Computed values

- Pd(111) on WO3(001) (monoclinic tungsten trioxide structure): r²SCAN+rVV10 with HSE06 band edges electron barrier 0.349 eV
- F$\bar{4}$3m AlSb(111)B with a R$\bar{3}$m SrSn$_{2}$As$_{2}$(0001) overlayer: r²SCAN+rVV10 with HSE06 band edges (remark: this method failed a lab check: a barrier's change between two metals on one substrate) electron barrier 0.925 eV, hole barrier 0.629 eV